CoAlO3 (R3c) (temperature: 800) was studied in PET-MAD corrected by r2SCAN+U, by classical dynamics, where its mean CLTE, 300 K to 800 K (MD, DFT-corrected potential) equals 8.5 10⁻⁶/K.